SOGGA gives the Pd5Ge(1 1 0) surface [No. 12] (4.4 Å film) a density of electronic states g(E) within roughly 0.2 eV on either side of the Fermi level of 0.932 states/eV per atom.
HISS predicts that Zr2PtGe [No. 11] has a density of electronic states g(E) within roughly 0.2 eV on either side of the Fermi level of 0.490 states/eV per atom.
DFT (r2SCAN) predicts that the Sc2RhZn(1 1 0) surface [No. 123] (6.8 Å film) has a density of electronic states g(E) within roughly 0.2 eV on either side of the Fermi level of 0.874 states/eV per atom.
vdW-DF predicts that Ir3Zn [No. 139] has a density of electronic states g(E) within roughly 0.2 eV on either side of the Fermi level of 0.555 states/eV per atom and an average v_F of 4.665 10⁵ m/s.
DFT (PBEsol) gives the V5Cr3(1 1 0) surface [No. 123] (10.2 Å film) a density of electronic states g(E) within roughly 0.2 eV on either side of the Fermi level of 1.060 states/eV per atom.
DFT (PBEsol) predicts that the (010) surface of PtNiCu2Al6 [Cm] (4.1 Å film) has a density of electronic states g(E) within roughly 0.2 eV on either side of the Fermi level of 0.524 states/eV per atom.
DFT-LDA gives the YZn3(0 0 1) surface [No. 62] (9.9 Å film) a density of electronic states g(E) within roughly 0.2 eV on either side of the Fermi level of 0.696 states/eV per atom.
hybrid DFT (HSE06) gives the Y4ZnAl3(1 1 0) surface [No. 123] (10.0 Å film) a density of electronic states g(E) within roughly 0.2 eV on either side of the Fermi level of 0.401 states/eV per atom.
DFT (r2SCAN) gives the Nb3WMo2(0 0 1) surface [No. 74] (13.6 Å film) a density of electronic states g(E) within roughly 0.2 eV on either side of the Fermi level of 0.832 states/eV per atom.
DFT (r2SCAN) gives a slab cut parallel to the (100) plane of ScZrIn (about 8 Å thick, with Ga for the outermost In) a density of electronic states g(E) within roughly 0.2 eV on either side of the Fermi level of 1.001 states/eV per atom.
SCAN+rVV10 gives the Ca2LaIr(0 1 0) surface [No. 62] (9.6 Å film) a density of electronic states g(E) within roughly 0.2 eV on either side of the Fermi level of 0.905 states/eV per atom.
DFT (r2SCAN) predicts that the ScNbSi(0 0 1) surface [No. 129] (14.6 Å film) has a density of electronic states g(E) within roughly 0.2 eV on either side of the Fermi level of 0.812 states/eV per atom.
HLE17 gives the Hf2TiAl3(10-10) surface [No. 194] (4.6 Å film) a density of electronic states g(E) within roughly 0.2 eV on either side of the Fermi level of 1.154 states/eV per atom.
DFT (r2SCAN) gives the Ba2SnGe(0 1 0) surface [No. 38] (5.2 Å film) a density of electronic states g(E) within roughly 0.2 eV on either side of the Fermi level of 0.327 states/eV per atom.
vdW-DF gives the Co6Pd(1 0 0) surface [No. 139] (6.3 Å film) a density of electronic states g(E) within roughly 0.2 eV on either side of the Fermi level of 1.183 states/eV per atom, a spin polarisation in the vicinity of the Fermi level of -74.00 % and a maximum local spin moment of 1.903 μB.
DFT (r2SCAN) gives the La3PdGe3(1 0 0) surface [No. 44] (10.6 Å film) a density of electronic states g(E) within roughly 0.2 eV on either side of the Fermi level of 0.625 states/eV per atom.
DFT-LDA gives the Pd4Al(0 0 1) surface [No. 198] (6.6 Å film) a density of electronic states g(E) within roughly 0.2 eV on either side of the Fermi level of 0.618 states/eV per atom.
DFT (PBEsol) predicts that the PuCoC2(0 1 0) surface [No. 38] (6.7 Å film) (remark: doubtful) has a density of electronic states g(E) within roughly 0.2 eV on either side of the Fermi level of 1.906 states/eV per atom, a spin polarisation in the vicinity of the Fermi level of 90.03 % and a maximum local spin moment of 4.568 μB.
hybrid DFT (HSE06) gives the SrPt2GaGe(1 0 0) surface [No. 129] (8.6 Å film) a density of electronic states g(E) within roughly 0.2 eV on either side of the Fermi level of 0.441 states/eV per atom.
DFT (PBEsol) gives the IrCo4Al5(0 1 0) surface [No. 65] (10.1 Å film) a density of electronic states g(E) within roughly 0.2 eV on either side of the Fermi level of 0.604 states/eV per atom.
MS-PBEl gives the RhPtGe(1 1 0) surface [No. 216] (6.1 Å film) a density of electronic states g(E) within roughly 0.2 eV on either side of the Fermi level of 0.710 states/eV per atom.
DFT-LDA gives the (100) surface of K2CuO2 [I4/mmm] (7.7 Å film) a density of electronic states g(E) within roughly 0.2 eV on either side of the Fermi level of 1.573 states/eV per atom and a maximum local spin moment of 0.000 μB.
WC predicts that the (10-10) surface of Sc3Ru3Ge2Si [P-62m] (6.0 Å film) has a density of electronic states g(E) within roughly 0.2 eV on either side of the Fermi level of 0.788 states/eV per atom.
DFT (PBEsol) gives the Ca3Rh(0 1 0) surface [No. 62] (9.3 Å film) a density of electronic states g(E) within roughly 0.2 eV on either side of the Fermi level of 0.435 states/eV per atom.
hybrid DFT (HSE06) predicts that the CaRhSb2(1 0 0) surface [No. 129] (4.3 Å film) (remark: doubtful) has a density of electronic states g(E) within roughly 0.2 eV on either side of the Fermi level of 0.455 states/eV per atom.
DFT (r2SCAN) gives the CrRu2(10-10) surface [No. 194] (3.6 Å film) a density of electronic states g(E) within roughly 0.2 eV on either side of the Fermi level of 1.085 states/eV per atom.
DFT (PBEsol) gives the NpAs(0 0 1) surface [No. 225] (8.6 Å film) a density of electronic states g(E) within roughly 0.2 eV on either side of the Fermi level of 3.866 states/eV per atom, a spin polarisation in the vicinity of the Fermi level of 92.90 % and a maximum local spin moment of 3.437 μB.
r2SCAN+SOC gives the Y3Si(0 1 0) surface [No. 62] (4.5 Å film) a density of electronic states g(E) within roughly 0.2 eV on either side of the Fermi level of 1.411 states/eV per atom.
DFT (r2SCAN) gives the (100) surface of FeNi5Ga2 [I4/mmm] (3.7 Å film) (remark: doubtful) a density of electronic states g(E) within roughly 0.2 eV on either side of the Fermi level of 0.638 states/eV per atom and a spin polarisation in the vicinity of the Fermi level of -21.31 %.
DFT (r2SCAN) gives MnNi2Ga3 [No. 123] a density of electronic states g(E) within roughly 0.2 eV on either side of the Fermi level of 0.411 states/eV per atom, a spin polarisation in the vicinity of the Fermi level of 1.88 % and a maximum local spin moment of 3.446 μB.
hybrid DFT (HSE06) predicts that the Y4RuCu2Zn(11-20) surface [No. 166] (12.2 Å film) has a density of electronic states g(E) within roughly 0.2 eV on either side of the Fermi level of 0.572 states/eV per atom.
DFT-LDA gives the WC-type ZrSe(11-20) surface [No. 187] (21.2 Å film) a density of electronic states g(E) within roughly 0.2 eV on either side of the Fermi level of 0.501 states/eV per atom.